The reaction O-H* + Hf(NMe2)4 → O-Hf(NMe2)3* + HNMe2 (Hf(NMe2)4 = tetrakis(dimethylamido)hafnium) at a full inhibitor layer of (dimethylamino)dimethyl(octyl)silane (bound by SiMe2(nOct)(NMe2) + H* → SiC10H23* + C2H7N; 2.8 per nm²), less one molecule per cell, on amorphous SiO2 with 4.1 OH per nm² (1.45 nm² cell, gas at 10 Pa) was studied in transition-state theory on optB88-vdW//r²SCAN+rVV10 (remark: not checked against measurements; one patch of a glass that a learned potential made; the reference layer relaxed to a lower form; the slab has a lower form; with estimated vibrations), where its Arrhenius activation energy at 250 °C, relative to the adsorbed state equals 0.62 eV, its log10(k/s⁻¹) from the adsorbed state at 250 °C equals 2.9, its log10 k_r (reverse reaction, k_r in s⁻¹) at 250 °C equals 2.8 and its log10 of the reaction probability per impingement at T = 250 °C equals -6.1.
Within transition-state theory on HSE06-D3(BJ)//r²SCAN+rVV10, trimethylindium adsorbed on a full inhibitor layer of aniline (bound by aniline + OH* → C6H6N* + H2O; 4.2 per nm²) on a-HfO2 with a surface OH coverage of 6.7 per nm² (1.19 nm² periodic slab, gas held at 10 Pa) (remark: not checked against measurements; one patch of a glass that a learned potential made; with estimated vibrations) is found to have a log10 of the equilibrium site occupancy (fraction of sites) by the intact molecule at 250 °C, neglecting reactions of -6.6.
The reaction Ru(tmm)(CO)3 → Ru(tmm)(CO)2* + CO* (Ru(tmm)(CO)3 = tricarbonyl(trimethylenemethane)ruthenium) at a full inhibitor layer of p-toluidine (bound by toluidine → C7H8N* + ½ H2; 5.6 per nm²) on bare TiN(100) (1.78 nm² cell, gas at 10 Pa) was studied in transition-state theory on r²SCAN+rVV10 (remark: not checked against measurements; a surface atom is drawn up, over an unknown barrier; from a constrained structure, not a true saddle; its electronic state is in doubt; the final products' energy is unknown; with estimated vibrations), where its log10 of the site-normalised net rate (s⁻¹) at 150 °C, parallel reactions not considered equals -75.4, its log10 of the site-normalised net rate (s⁻¹) at 250 °C, parallel reactions not considered equals -61.5 and its log10 of the site-normalised net rate (s⁻¹) at 350 °C, parallel reactions not considered equals -51.9.
Within r²SCAN+rVV10, the reaction Ge-H* + GeCl4 → Ge-Cl* + GeHCl3 on H-terminated Si0.5Ge0.5(100)-(2×1) (one H per dimer atom) (1.22 nm² supercell) (remark: this method missed its lab check on barriers; a lower path may exist; one random arrangement of the alloy) is found to have an activation energy from the adsorbed state of 1.17 eV and a transition-state energy relative to the separated reactants of 0.82 eV.
Within transition-state theory on HSE06-D3(BJ)//r²SCAN+rVV10, bis(acetylacetonato)dioxomolybdenum adsorbed on a full inhibitor layer of (dimethylamino)trimethylsilane (bound by SiMe3(NMe2) + H* → SiC3H9* + C2H7N; 2.7 per nm²) on a-Al2O3 with a surface OH coverage of 7.2 per nm² (1.11 nm² supercell) (remark: not checked against measurements; one patch of a glass that a learned potential made; the slab has a lower form; with estimated vibrations) is found to have an Arrhenius desorption activation energy of the intact molecule at 250 °C of 0.89 eV, a lg(k_des/s⁻¹), molecular desorption, T = 150 °C of 7.9, a lg(k_des/s⁻¹), molecular desorption, T = 250 °C of 10.0 and a lg(k_des/s⁻¹), molecular desorption, T = 350 °C of 11.4.
The reaction Mo(cht)(CO)3 → C10H7MoO3* + H* (by C-H scission; Mo(cht)(CO)3 = tricarbonyl(cycloheptatriene)molybdenum) at a full inhibitor layer of aniline (bound by aniline → C6H6N* + ½ H2; 2.7 per nm²), less one molecule per cell, on W (110), bare (1.48 nm² supercell) was studied in optB88-vdW//r²SCAN+rVV10 (remark: not checked against measurements), where its transition-state energy relative to the separated reactants equals -0.64 eV, its activation energy from the adsorbed state equals 0.51 eV, its ΔE_TS, inhibited minus uninhibited surface, each at its best site equals 4.08 eV and its reaction energy to the adsorbed products, relative to the separated reactants equals -1.62 eV.
The reaction [C6H5N]H* + Ru(acac)3 → [C6H5N]Ru(acac)2* + Hacac (Ru(acac)3 = tris(acetylacetonato)ruthenium) at a full inhibitor layer of aniline (bound by aniline → C6H6N* + ½ H2; 1.9 per nm²) on Ru (0001), bare (1.57 nm² periodic slab, gas held at 10 Pa) was studied in transition-state theory on optB88-vdW//r²SCAN+rVV10 (remark: not checked against measurements; the top may be a constrained point on the way into the layer; with estimated vibrations), where its log10 of the site-normalised net rate (s⁻¹) at 150 °C, parallel reactions not considered equals 0.9, its log10 of the site-normalised net rate (s⁻¹) at 250 °C, parallel reactions not considered equals -0.7 and its log10 of the site-normalised net rate (s⁻¹) at 350 °C, parallel reactions not considered equals -1.7.
The reaction [C4H12O3Si]* + Mo(CO)6 → [C4H12O3Si]Mo(CO)5* + CO at a full inhibitor layer of butyltrihydroxysilane (bound by Si(nBu)(OH)3 → SiC4H11O3* + ½ H2; 5.2 per nm²) on Mo (110), bare (1.54 nm² periodic slab, gas held at 10 Pa) was studied in transition-state theory on rev-vdW-DF2//r²SCAN+rVV10 (remark: not checked against measurements; from a constrained structure, not a true saddle; the reference layer relaxed to a lower form; with estimated vibrations), where its Arrhenius activation energy at 250 °C, relative to the adsorbed state equals 4.91 eV, its log10(k/s⁻¹) from the adsorbed state at 250 °C equals -38.4 and its log10 of the reaction probability per impingement at T = 250 °C equals -52.7.
Within r²SCAN+rVV10, the reaction Ru(EtCp)2 → C14H17Ru* + H* (by C-H scission; Ru(EtCp)2 = bis(ethylcyclopentadienyl)ruthenium) at a full inhibitor layer of isopropanol (bound by iPrOH → C3H7O* + ½ H2; 3.4 per nm²) on Cu (111), bare (1.48 nm² supercell) (remark: the inhibitors move aside, over an unknown barrier) is found to have a C–H distance between the reacting atoms in the transition state of 1.80 Å, a H–Cu distance between the reacting atoms in the transition state of 1.61 Å and a C–Cu distance between the reacting atoms in the transition state of 2.05 Å.
Within transition-state theory on optB88-vdW//r²SCAN+rVV10, the reaction [C2H4S2]H* + Ru(EtCp)2 → [C2H4S2]Ru(EtCp)* + EtCpH (Ru(EtCp)2 = bis(ethylcyclopentadienyl)ruthenium) at a full inhibitor layer of 1,2-ethanedithiol (bound by ethanedithiol + NH2* → C2H5S2* + NH3; 3.4 per nm²), less one molecule per cell, on non-crystalline Si3N4 with 4.3 surface NH2 and 4.3 surface NH per square nanometer (1.16 nm² periodic slab, gas held at 10 Pa) (remark: not checked against measurements; a lower path may exist; its edge-sharing tetrahedra may be unusually reactive; one patch of a glass that a learned potential made; the reference layer relaxed to a lower form; the slab has a lower form; with estimated vibrations) is found to have an Arrhenius activation energy at 250 °C, relative to the adsorbed state of 1.53 eV, a log10(k/s⁻¹) from the adsorbed state at 250 °C of -0.9, a log10 k_r (reverse reaction, k_r in s⁻¹) at 250 °C of 4.0 and a log₁₀ of the forward reaction rate per surface site (s⁻¹) at 250 °C, back reaction ignored of -5.5.
The reaction O-H* + MoO2Cl2 → O-MoO2Cl* + HCl at a full inhibitor layer of ethanol (bound by EtOH + OH* → C2H5O* + H2O; 3.4 per nm²) on amorphous MoO3 with 4.1 OH per nm² (a model of molybdenum's native oxide) (1.46 nm² cell) was studied in rev-vdW-DF2//r²SCAN+rVV10 (remark: not checked against measurements; from a constrained structure, not a true saddle; one patch of a glass that a learned potential made), where its transition-state energy relative to the separated reactants equals 0.24 eV, its activation energy from the adsorbed state equals 0.88 eV and its ΔE_TS, inhibited minus uninhibited surface, each at its best site equals 0.07 eV.
Within transition-state theory on optB88-vdW//r²SCAN+rVV10, the reaction Ru(C6H6)(chd) → Ru(C6H6)* + chd (Ru(C6H6)(chd) = (benzene)(1,3-cyclohexadiene)ruthenium) on a-TiO2 with a surface OH coverage of 4.1 per nm² (1.46 nm² periodic slab, gas held at 10 Pa) (remark: r2SCAN+rVV10 missed its lab check on sticking probabilities; a higher saddle may lie on the way; a lower path may exist; an upper limit; its electronic state is in doubt; one patch of a glass that a learned potential made) is found to have a log10(k/s⁻¹) from the adsorbed state at 250 °C of 2.8.